Calculated properties

Within r²SCAN+rVV10, tetragonal Eu2F6Sn [I4/mmm] is found to have a ¹¹⁹Sn QS of 0.32 mm/s. rhombohedral AgCl6Nb [R-3] was studied in r²SCAN+rVV10, where its calculated direct gap Eg^dir equals 1.66 eV. Within r²SCAN+rVV10, trigonal BaCu2S2 [P-3m1] is found to have a lowest optic-mode frequency ω_opt,min of 59 cm^-1, a frequency of the highest optical mode at the Γ point (LO–TO splitting included) of 310 cm^-1 and a Cu vibrational wavenumber (in phase with its own images) of 99 cm^-1. orthorhombic Br2InOSc [Cmcm] was studied in HSE06, where its calculated direct gap Eg^dir equals 2.96 eV.